First-principles data

| Formula | Case | Method | Remark | ΔE‡ relative to the adsorbed reactants [eV] | TS energy relative to isolated reactants [eV] | Reverse energy barrier from the product state before desorption [eV] |
|---|---|---|---|---|---|---|
| low-cristobalite SiO2(101) carrying 4.9 single (Q³) SiOH groups per 100 Å² | reaction O-Si(NCO)3* + H2O → O-Si(NCO)2(OH)* + HNCO (co-reactant's ligand exchange; following O-H* + Si(NCO)4 → O-Si(NCO)3* + HNCO; the grafted Si is bonded to one O of the surface), simulation box cross-sectional area: 1.63 nm2 | HSE06-D3(BJ)//r2SCAN+rVV10 | r2SCAN+rVV10 missed its lab check on barriers | 1.12 | 0.38 | 1.11 |